Simulation summary

| Formula | Symmetry | Case | Theory | Remark | Result |
|---|---|---|---|---|---|
| amorphous In-Ga-Zn oxide (In:Ga:Zn = 2:1:3) | - | O atom (bonded to 3 In and 1 Zn; to 2 In and 2 Zn without the defect; 2.79 Å from the defect) at an O vacancy holding one H (charge -1; as H on metal; the missing O was bonded to 1 In, 2 Ga and 1 Zn; nearest metals Ga at 1.3 Å, In at 1.7 Å, Zn at 2.7 Å, Ga at 3.1 Å and Zn at 3.3 Å) | HSE06 on r²SCAN geometries | such values missed their lab check; a learned potential made the glass; metals trap two of the electrons, and in HSE06 such forms are almost never as stable as charge +1 | ¹⁷O C_Q 2.74 MHz |
| β-Ga2O3 | C2/m | K on Ga's site, on the 4i site with 6 O neighbours at a mean 2.00 Å | r²SCAN with HSE06 band edges + a polaron self-interaction correction | a lower state may be missing; such peaks were too low in GaN | emission maximum assuming radiative electron capture by a center of charge -1 1.01 eV |
| asymmetric 64° grain boundary (-2 1 -15)/(6 -3 5) in D022 Al3Ti | - | - | r2SCAN | - | largest interstitial site radius, center to nearest nucleus 2.26 Å |
| AlH(acac) on Rh(111) | - | acac: acetylacetonate | r²SCAN+rVV10//rev-vdW-DF2 | the same calculation in rev-vdW-DF2 missed its lab check; the slab's lower magnetic state isn't used | ΔEf [Al(s), CH4(g), H2O(g), H2(g) reference] 1.52 eV |